Calculated properties

At the r²SCAN+rVV10 level, AlN constrained to the flat-layered hexagonal structure with Sc (50% of total cations) segregated to every second cation layer along [0001] (no applied stress or strain, modeled with an Al24Sc24N48 cell) shows an a-axis length of 3.520 angstrom and a cell length c of 4.342 angstrom.
At the ωB97M-V/SMD//B3LYP-D4 level, H3PO4-mediated Y–O bond scission in the Y2O3 model cluster Y(OH)2(H2O)-OY(OH)2(H2O) in water (3 extra explicit H2O, [etchant] = 1 M, incoming ligand coordinates to the metal first) (remark: this method missed its lab check; no saddle was found, so a constrained structure stands in for it; in ωB97M-V/SMD it lies below a neighboring minimum, so is no barrier from that side; includes the metal's uptake of water; the metal may hold too few waters; forms with a further bridge, which can be much lower, were left out) shows a first transition-state free energy referenced to the reactants at infinite separation (yttrium–oxygen bond formation, 25 °C) of -116.5 kJ mol⁻¹.
At the DD-r²SCAN level, S on Si's site in diamond cubic Si (space group Fd-3m) (net spin 1 μB at charge +1 and 0 μB at charge 0) (remark: from an extrapolated curve; such barriers missed their lab check, and real ones can be far lower) shows a classical barrier for electron capture at charge state +1 (configuration-coordinate diagram) of 1.34 eV.
At the DFT-r2SCAN level, an O atom (bonded to 1 In and 3 Zn; 3.00 Å from the defect) at interstitial H (charge -1; as H on metal; nearest metals In at 1.8 Å, Zn at 1.8 Å, In at 3.0 Å, Zn at 3.1 Å and Zn at 3.2 Å) in amorphous 2:1:2 indium-gallium-zinc oxide (remark: not checked against measurements; a learned potential made the glass; usually not the lowest form at this charge; without the cell's charged background, about 0.2 eV higher per unit of positive charge; with the core hole its sign may differ) shows an O 1s binding energy shift in the initial-state approximation, relative to the O mean in the pristine film of -0.41 eV and an initial-state O 1s core-level binding energy shift relative to the same atom in the defect-free structure of -0.21 eV.
At the r²SCAN+rVV10 level, H2 adsorbed on amorphous Al2O3 with 7.2 OH per nm², carrying the product of MoF6 → MoF5* + F* (with one of the surface's O pulled off it and onto the Mo in the product's settled form, so that the unit has no bond to the surface) (1.11 nm² cell) (remark: one patch of a glass that a learned potential made; the precursor's own reaction is doubtful; the slab has a lower form) shows a μ_cell(after adsorption) − μ_cell(before adsorption), positive for the positive end outward of 0.04 e Å, a zero-point energy (ZPE) contribution to the adsorption energy of 0.08 eV and an entropy change on adsorption (harmonic approximation, 250 °C, 1 bar) of -87 J/(mol K).
At the ωB97M-V//ωB97X-D3(BJ) level, gaseous NHBr2 (name: dibromoamine) shows a vertical ionization energy of 9.85 eV.
At the LAK on r²SCAN geometries level, a Zn atom (neighbours O at 1.89, 1.95 and 1.97 Å; nearest metal Ga at 2.85 Å; 1.75 Å from the defect) at an O vacancy (charge +1; the missing O was bonded to 2 Ga and 1 Zn; nearest metals Zn at 1.8 Å, Ga at 1.8 Å, Ga at 2.9 Å, Ga at 3.2 Å and Ga at 3.2 Å) in amorphous 1:2:1 indium-gallium-zinc oxide (remark: not checked against measurements; a learned potential made the glass; the isotropic part lacks core polarization; this form is never the stable one in HSE06) shows a ⁶⁷Zn isotropic hf coupling of 74.0 MHz, a principal value of A(⁶⁷Zn) with the smallest magnitude of 64.0 MHz, a ⁶⁷Zn hyperfine coupling Ayy (intermediate-magnitude principal value) of 67.0 MHz and a principal ⁶⁷Zn hyperfine coupling constant of largest magnitude of 92.0 MHz.
At the r²SCAN+SOC + Boltzmann transport with a constant mean free path level, Hf4NiP (space group P4/mcc, No. 124) (geometry optimized at the r²SCAN level) (remark: the same calculation in r2SCAN missed its lab check; a component's sign depends on the scattering that is assumed) shows an ordinary low-field Hall coefficient RH for B ∥ a at 295 K (negative for electrons) of -0.341 ×10⁻¹⁰ m³/C, an ordinary weak-field Hall coefficient at 295 K with the field along the c axis (negative for electron-like carriers) of -6.86 ×10⁻¹⁰ m³/C and a 295 K ordinary Hall coeff. (low field, avg. over directions, − for electrons, + for holes) of -2.51 ×10⁻¹⁰ m³/C.
According to DFT-r2SCAN, rock salt AlN with Ga on 66.7% of the cation sites (stress-free, one quasi-random Ga32Al16N48 cell) (remark: the same calculation in r2SCAN+rVV10 missed its lab check) has an energy referenced to the wurtzite polymorph of 785.4 meV per formula unit.
According to r²SCAN-D4//ωB97X-D3(BJ), I⁻ production by DEA to gas-phase SiCl3I with SiCl3 as the neutral fragment (remark: not checked against measurements) has a thermodynamic threshold energy at 0 K of -0.04 eV.
According to optB86b-vdW, a stack of MoSe2, MoSe2 and WSe2 (bottom to top) in AbA BaB CbC stacking (site letters run upward, cations lowercase and anions uppercase, layers constrained to equal in-plane lattice constants) (remark: not checked against measurements) has a VBM energy with the top-side vacuum level set to zero of -5.140 eV and a conduction-band minimum (CBM) measured from the upper-surface vacuum level of -4.081 eV.
At the r²SCAN+rVV10 level, wurtzite-structure Al0.75Sc0.25N with 4.17% of its cation sites occupied by B (no applied stress, one SQS realization with cell contents Al34Sc12B2N48, uniformly poled (one domain)) shows a clamped-ion piezoelectric coefficient e33 of -0.51 C/m2, an internal-strain contribution to the piezoelectric constant e33 of 2.73 C/m2 and an elastic stiffness coefficient C33, clamped-ion contribution of 394 GPa.